DFT results

[harmonic transition-state theory on rev-vdW-DF2] the reaction BHOC(CH3)(CHC(CH3)(O))* → acac* + BH* on Rh(211), acac: acetylacetonate (remark: this method missed its lab check on barriers; further bonds break past the saddle): log10 of the backward rate constant in s⁻¹ (300 °C, per site at unit coverages) = 6.8
[harmonic transition-state theory on rev-vdW-DF2] breakdown of CoH(PF3) already adsorbed on cobalt (0001) into CoH* and PF3* (remark: this method missed its lab check on barriers): log10 of the backward rate constant in s⁻¹ (300 °C, per site at unit coverages) = 8.9
[harmonic transition-state theory on rev-vdW-DF2] bond cleavage in SiBr3N(CH3)2* yielding N(CH3)2* and SiBr3* on a hexagonal MoSi2(10-11) surface terminated by Si atoms (remark: this method missed its lab check on barriers; the surface itself rearranges; a lower path, on which other bonds change too, may exist): log10 of the backward rate constant in s⁻¹ (300 °C, per site at unit coverages) = -4.7
[harmonic transition-state theory on RPBE//rev-vdW-DF2] the reaction SiCl2I2* → SiCl2I* + I* on Si-terminated IrSi(011) (axes b < a < c) (remark: DFT didn't follow the whole path): log10 of the backward rate constant in s⁻¹ (300 °C, per site at unit coverages) = -2.8, log10 of the reaction probability per collision from the gas (300 °C) = -9.0
[harmonic transition-state theory on RPBE//rev-vdW-DF2] the reaction SiBrI3* → SiBrI2* + I* on Si-terminated tetragonal WSi2(112): log10 of the backward rate constant in s⁻¹ (300 °C, per site at unit coverages) = 9.5, log10 of the reaction probability per collision from the gas (300 °C) = 0.0
[harmonic transition-state theory on rev-vdW-DF2] formation of SiI2* and iPr-amd* from SiI2N(C(CH3)(NCH(CH3)2))(CH(CH3)2)* on the NiSi(111) surface terminated by Ni and Si atoms, iPr-amd: N,N'-diisopropylacetamidinate (remark: this method missed its lab check on barriers; the surface itself rearranges; a bond is so stretched that an adsorbate may be little more than its pieces; close to its periodic image, so may depend on the cell's size; further bonds break past the saddle): log10 of the backward rate constant in s⁻¹ (300 °C, per site at unit coverages) = -0.5
[harmonic transition-state theory on optB88-vdW//rev-vdW-DF2] AlFI2(ads) → AlI2(ads) + F(ads) on RhAl(110) with mixed Al/Rh termination (remark: the same calculation in rev-vdW-DF2 missed its lab check on barriers; a pose with a barely broken bond is lower; only an estimate, as no saddle converged): log10 of the backward rate constant in s⁻¹ (300 °C, per site at unit coverages) = 11.7
[harmonic transition-state theory on RPBE//rev-vdW-DF2] the reaction Ru(cod)(CO)3* → Ru(cod)(CO)2* + CO* on Ru(0001), cod: 1,5-cyclooctadiene (remark: the saddle is mainly another motion than the bond's breaking): log10 of the backward rate constant in s⁻¹ (300 °C, per site at unit coverages) = 5.0, log10 of the reaction probability per collision from the gas (300 °C) = 0.0
[harmonic transition-state theory on RPBE//rev-vdW-DF2] the reaction BF3* → BF2* + F* on Ir(111): log10 of the backward rate constant in s⁻¹ (300 °C, per site at unit coverages) = 11.1, log10 of the reaction probability per collision from the gas (300 °C) = -14.2
[harmonic transition-state theory on rev-vdW-DF2] elementary step SiI2* → SiI* + I* over the silicon-terminated (021) facet of C49-phase TiSi2 (axis convention a < c < b) (remark: this method missed its lab check on barriers; the saddle has no imaginary mode on a rigid slab): log10 of the backward rate constant in s⁻¹ (300 °C, per site at unit coverages) = 4.8, log10 of the reaction probability per collision from the gas (300 °C) = 0.0
[harmonic transition-state theory on r2SCAN+rVV10//rev-vdW-DF2] the reaction SiCH3* + H* → CH4* + Si* on Ni-terminated δ-Ni2Si(100) (axes b < a < c) (remark: the same calculation in rev-vdW-DF2 missed its lab check on barriers; the surface itself rearranges): log10 of the backward rate constant in s⁻¹ (300 °C, per site at unit coverages) = -3.7
[harmonic transition-state theory on optB88-vdW//rev-vdW-DF2] elementary step CH3N(C)CHC* → CH3NC* + CHC* on CoAl(110) with mixed Al/Co termination (remark: the same calculation in rev-vdW-DF2 missed its lab check on barriers; a much lower path may exist): log10 of the backward rate constant in s⁻¹ (300 °C, per site at unit coverages) = 2.2
[harmonic transition-state theory on r2SCAN+rVV10//rev-vdW-DF2] SiH* dissociation into H* and Si* on O-covered Mo(110) (10.7 O atoms nm⁻²), slab area 1.12 × 10⁻¹⁴ cm² per cell (remark: the same calculation in rev-vdW-DF2 missed its lab check on clean surfaces' barriers; the layer rearranges into a lower form than its reference; the layer has a lower arrangement that the search missed; the barrier may be far too high, as the path may not begin at the reactant's lowest pose; the layer rearranges into a higher form than its reference, and a lower one may exist; the saddle is mainly another motion than the bond's breaking): log10 of the backward rate constant in s⁻¹ (300 °C, per site at unit coverages) = 9.3
[harmonic transition-state theory on RPBE//rev-vdW-DF2] cyclo[CCHCHCHCH](ads) → cyclo[CCCHCHCH](ads) + H(ads) over Si-terminated TaSi2 (10-12) (remark: the surface itself rearranges): log10 of the backward rate constant in s⁻¹ (300 °C, per site at unit coverages) = 5.1
[harmonic transition-state theory on r2SCAN+rVV10//rev-vdW-DF2] dissociation of Mo(NH2)F3* into MoF3* and NH2* on Mo/N-terminated β-Mo2N(001) (remark: the same calculation in rev-vdW-DF2 missed its lab check on barriers): log10 of the backward rate constant in s⁻¹ (300 °C, per site at unit coverages) = 8.1
[harmonic transition-state theory on optB88-vdW//rev-vdW-DF2] NH_ads + O_ads -> OH_ads + N_ads on RuAl(100) (Al-terminated) (remark: the same calculation in rev-vdW-DF2 missed its lab check on barriers): log10 of the backward rate constant in s⁻¹ (300 °C, per site at unit coverages) = 9.3